First-principles data

cubic niobium (Nb) in Im-3m, under (001)[100] shear, all other stress components relaxed; DFT-r2SCAN; interatomic distance of the Nb-Nb neighbours stretched most by the load at 0% strain in shear: 2.861 Å; interatomic distance of the Nb-Nb neighbours stretched most by the load at 1.4% strain in shear: 2.874 Å; interatomic distance of the Nb-Nb neighbours stretched most by the load at 3.5% strain in shear: 2.895 Å